Computed values

[PBE] As2STe2, sheet: calculated smallest valence-to-conduction band gap at the same k-point = 0.749 eV